First-principles data

[PBEsol] HfO2: monoclinic HfO2 with 1 O and 3 H added, in charge state −1, structure b6a650: E − E_start = -1.99 eV
[r2SCAN meta-GGA] In2O3: In2O3 with 2 F and 1 H added, in charge state −1, structure 46a398: E − E_start = -0.72 eV